Computed values

| crystal | symmetry | method | result |
|---|---|---|---|
| HgCdO2 | C2/m | r2SCANh | heat of formation -0.83 eV/atom |
| Sr3Cr2W2O12 | Pn-3m, #224 | r2SCAN+U | theoretical density 6.56 g/cm³; E_compound − E_competing phases 42 meV per atom |
| HgFe2Se2 | I4/mmm, #139 | PBEsol | volume per atom 20.5 Å^3/atom |
| Lu2MgTiO6 | C2/m | HSE06 | calculated smallest valence-to-conduction band separation at the same k-point 3.30 eV |
| CoMnO2 | P-4m2, #115 | r2SCAN+U | maximum magnetic moment on an individual atom 3.97 Bohr magnetons; net magnetization 0.00 T; energy of the lowest non-ferromagnetic order relative to the ferromagnetic state -151 meV per magnetic atom |
| GeF2 (germanium difluoride) | P21/c, #14 | HSE06 | calculated smallest valence-to-conduction band separation at the same k-point 4.26 eV |
| Ba2ZrTcO6 | I4/mcm, #140 | r²SCAN | maximum magnetic moment on an individual atom 1.56 Bohr magnetons; net magnetization 0.00 T; energy of the lowest non-ferromagnetic order relative to the ferromagnetic state -269 meV per magnetic atom |
| ZnMnFeO4 | C2/c, #15 | r2SCAN+U | volume per atom 10.8 Å^3/atom |